Calculated properties

r2SCAN run on Li4Sc3USe8 in R-3m finished: saturation magnetization = 0.10 T, spin polarization P at the Fermi energy = 88 %
r2SCAN run on HfFe3B2 in #191 finished: saturation magnetization = 0.79 T, spin polarization P at the Fermi energy = -50 %
r2SCAN+rVV10 run on KAgUS3 in #63 finished: saturation magnetization = 0.16 T
r2SCAN run on Co4Zn in #87 finished: saturation magnetization = 1.44 T, spin polarization P at the Fermi energy = -54 %